Calculations on the reaction Mo(N(CH3)2)4* + O* → Mo(CH3NCH2)(N(CH3)2)3* + OH* on Mo(111) with rev-vdW-DF2 (remark: this method puts whole depositions too far uphill) yield a reaction energy for separately adsorbed reactants and products of -0.44 eV.